Calculated properties

PBEsol gives a (10-10)-oriented surface of GaIrV in P-62m, no. 189 (6.2 Å thick film) a surface energy of 2.60 J/m2. HSE06 predicts that a (100)-oriented surface of Ni2Pt3Co in C2/m, no. 12 (12.9 Å thick film) (remark: doubtful: it includes the strain energy of another functional's geometry) has a surface energy of 1.26 J/m2. r2SCAN+SOC predicts that a (001)-oriented surface of CuPt2 in Cmcm, no. 63 (3.9 Å thick film) has a surface energy of 2.09 J/m2. r²SCAN predicts that a (10-10)-oriented surface of GaNi2Ca in P6_3/mmc, no. 194 (10.6 Å thick film) has a surface energy of 1.72 J/m2. SevenNet-l3i5 (machine-learned potential) predicts that a (001)-oriented surface of bct Sn in I4/mmm, no. 139 (6.7 Å thick film) has a surface energy of 0.14 J/m2. Experimentally, Sn (phase not stated) has a mean surface energy of 0.685 J/m² (at high temperature, zero creep). r²SCAN predicts that the (100) surface of K2HgGeSe4 in I-42m (4.0 Å film) has a surface energy of 0.26 J/m2. PBEsol gives a (100)-oriented surface of NiFe2W in I-4m2, no. 119 (3.6 Å thick film) a surface energy of 3.30 J/m2. PBEsol gives a (11-20)-oriented surface of CuSr2O2Br in R-3m, no. 166 (8.0 Å thick film) a surface energy of 0.65 J/m2. LDA (VWN) predicts that the (110) surface of TaPd in P4/mmm (3.9 Å film) (remark: doubtful: it includes the strain energy of another functional's geometry) has a surface energy of 2.66 J/m2. r²SCAN gives a (100)-oriented surface of ordered ZnSe0.4Te0.6 in Imm2, no. 44 (4.2 Å thick film) a surface energy of 0.27 J/m2. r²SCAN gives a (001)-oriented surface of RuLiO3 in P2_1/m, no. 11 (7.1 Å thick film) a surface energy of 0.91 J/m2. r²SCAN predicts that the (110) surface of CaNbO4 in P-1 (7.5 Å film) has a surface energy of 0.63 J/m2. N12 gives a (11-20)-oriented surface of In4N3As in P3m1, no. 156 (3.7 Å thick film) (remark: doubtful: it includes the strain energy of another functional's geometry) a surface energy of 0.48 J/m2. HSEsol predicts that a (100)-oriented surface of InMg2SrGe in I4mm, no. 107 (4.5 Å thick film) (remark: doubtful: it includes the strain energy of another functional's geometry) has a surface energy of 0.86 J/m2. PET-OMat-S (machine-learned potential) predicts that a (11-20)-oriented surface of GaAgAu2Sc4 in R-3m, no. 166 (11.9 Å thick film) has a surface energy of 1.05 J/m2. r²SCAN predicts that a (001)-oriented surface of NiZrSi in P4/nmm, no. 129 (6.3 Å thick film) has a surface energy of 1.81 J/m2. PBEsol gives a (100)-oriented surface of RuMoGe4 in P2_1/m, no. 11 (6.3 Å thick film) a surface energy of 1.52 J/m2. N12 predicts that the (10-10) surface of CsSnBi in P63mc (4.0 Å film) (remark: doubtful: it includes the strain energy of another functional's geometry) has a surface energy of 0.23 J/m2. PBEsol gives a (010)-oriented surface of AlZn3Ca2 in Cm, no. 8 (6.7 Å thick film) a surface energy of 1.06 J/m2. r²SCAN gives a (100)-oriented surface of PbKF2Br in Cmcm, no. 63 (8.9 Å thick film) a surface energy of 0.35 J/m2. HISS gives a (001)-oriented surface of Zr5Te4 in I4/m, no. 87 (5.7 Å thick film) (remark: doubtful: it includes the strain energy of another functional's geometry) a surface energy of 1.10 J/m2. PET-OMat-S (machine-learned potential) predicts that a (100)-oriented surface of Cr7V in I4/mmm, no. 139 (10.0 Å thick film) has a surface energy of 3.17 J/m2. PBEsol predicts that a (111)-oriented surface of In2Hf6S in Fm-3m, no. 225 (5.3 Å thick film) has a surface energy of 1.98 J/m2. r2SCAN+SOC gives the (11-20) surface of Ag6Al in R-3 (11.3 Å film) (remark: doubtful: it includes the strain energy of another functional's geometry) a surface energy of 1.08 J/m2. r2SCAN+SOC gives a (100)-oriented surface of Sr3AsBi in Pmmn, no. 59 (7.2 Å thick film) (remark: doubtful: it includes the strain energy of another functional's geometry) a surface energy of 0.73 J/m2. SevenNet-l3i5 (machine-learned potential) predicts that a (010)-oriented surface of BiOsSe in P2_1/c, no. 14 (16.0 Å thick film) has a surface energy of 0.70 J/m2. PET-MAD-S 1.6 (machine-learned potential) predicts that a (110)-oriented surface of Pt5Ge in C2/m, no. 12 (8.9 Å thick film) has a surface energy of 1.53 J/m2. HSE06 predicts that a (100)-oriented surface of Au2Pd5Sb in I4/mmm, no. 139 (8.2 Å thick film) (remark: doubtful: it includes the strain energy of another functional's geometry) has a surface energy of 1.22 J/m2. PBEsol gives a (110)-oriented surface of Cu3CoSc4 in P4/mmm, no. 123 (4.5 Å thick film) a surface energy of 1.38 J/m2. PET-MAD-S 1.6 (machine-learned potential) predicts that a (11-20)-oriented surface of Au2Pd in R-3m, no. 166 (5.7 Å thick film) has a surface energy of 1.29 J/m2. r2SCAN+SOC predicts that the (100) surface of NbSiSb in P4/nmm (3.6 Å film) has a surface energy of 1.64 J/m2. WC gives a (10-10)-oriented surface of MgCsBr3 in P6_3/mmc, no. 194 (19.6 Å thick film) (remark: doubtful: it includes the strain energy of another functional's geometry) a surface energy of 0.07 J/m2.